Computed values

Zr4RuRh [P4/mmm] was studied in HSE12s, where its density of states within about 0.4 eV of the Fermi level equals 0.640 states/eV per atom. Hf_{Ca} in CaScSe2 [P4/mmm] (1/8 substitution) was studied in HSE, where its density of states within about 0.4 eV of the Fermi level equals 0.305 states/eV per atom. Ru7CoAl8 [Cmmm] was studied in mBEEF, where its density of states within about 0.4 eV of the Fermi level equals 0.690 states/eV per atom. Ti2Nb3CN4 [P-6m2] was studied in BLYP, where its density of states within about 0.4 eV of the Fermi level equals 0.485 states/eV per atom. In4BiTe3 [I4/mmm] was studied in HISS, where its density of states within about 0.4 eV of the Fermi level equals 0.299 states/eV per atom. Rh2AsBi [P21/c] was studied in GGA-PBEsol, where its density of states within about 0.4 eV of the Fermi level equals 0.546 states/eV per atom. A neutral W-on-Mn antisite (8-fold site) in Ti2WMn3 [P4/mmm] (24-atom cell) was studied in SOGGA, where its density of states within about 0.4 eV of the Fermi level equals 0.708 states/eV per atom, its spin polarisation near the Fermi level equals -12.70 %, its net spin moment of the cell equals 2.102 μB and its largest spin moment on one atom equals 0.745 μB. Within GGA-PBEsol, H_{i} (q = 0) in TiMo3C2N2 [P3m1] (32 atoms per supercell) is found to have a density of states within about 0.4 eV of the Fermi level of 0.377 states/eV per atom, a spin polarisation near the Fermi level of -3.48 %, a net spin moment of the cell of 1.46 μB and a largest spin moment on one atom of 0.218 μB. In_{Si} (site 3 of 3) in NbSi7C8 [P-4m2] (1/14 substitution) was studied in GFN1-xTB (tight binding), where its density of states within about 0.4 eV of the Fermi level equals 0.334 states/eV per atom. Within GGA-PBEsol, Hf_{Sn} in Ba2ScSnO6 [Fm-3m] (1/4 substitution) is found to have a density of states within about 0.4 eV of the Fermi level of 0.719 states/eV per atom. Within GGA-PBEsol, In2AlN2P [C2] (remark: doubtful: it relaxed to a cell whose proportions differ from the given one's by over 8%) is found to have a density of states within about 0.4 eV of the Fermi level of 0.107 states/eV per atom. CaYNi2As2 [P-3m1] was studied in EV93, where its density of states within about 0.4 eV of the Fermi level equals 0.538 states/eV per atom. Within r²SCAN, Ag2In [P-6m2] (remark: doubtful) is found to have a density of states within about 0.4 eV of the Fermi level of 0.245 states/eV per atom. As substituting for P (site 3 of 5) in Mo8P5 [Pm] (1 in 10) was studied in GGA-PBEsol, where its density of states within about 0.4 eV of the Fermi level equals 0.578 states/eV per atom. Ba2Au3Ge [Pmm2] was studied in TM, where its density of states within about 0.4 eV of the Fermi level equals 0.523 states/eV per atom. Within r²SCAN, In_{Si} (4-fold site) in CoPdGe2Si2 [R3m] (1/8 substitution) is found to have a density of states within about 0.4 eV of the Fermi level of 0.298 states/eV per atom. V_{C} (q = 0) (site 4 of 5) in HfNb3WC5 [R3m] (40 atoms per supercell) was studied in OFR2, where its density of states within about 0.4 eV of the Fermi level equals 0.334 states/eV per atom. Within r²SCAN-L, Y2Pd5Cu5 [Pmmm] is found to have a density of states within about 0.4 eV of the Fermi level of 0.329 states/eV per atom. Mg2ScZn9 [C2/m] was studied in r²SCAN, where its density of states within about 0.4 eV of the Fermi level equals 0.319 states/eV per atom. Within r²SCAN+rVV10, Pt2Au2Cu3 [P-1] is found to have a density of states within about 0.4 eV of the Fermi level of 0.407 states/eV per atom. In_{Zn} in Sc4RhNi2Zn [R-3m] (1/4 substitution) was studied in r²SCAN, where its density of states within about 0.4 eV of the Fermi level equals 0.619 states/eV per atom. Sn_{Hf} (q = 0) in HfSnS2Te2 [P-3m1] (24 atoms per supercell) was studied in DFT-LDA, where its density of states within about 0.4 eV of the Fermi level equals 0.271 states/eV per atom. Ba4AgIn [P4/mmm] was studied in HSE, where its density of states within about 0.4 eV of the Fermi level equals 0.922 states/eV per atom. rhombohedral LaCuO3 was studied in MS1, where its density of states within about 0.4 eV of the Fermi level equals 0.231 states/eV per atom.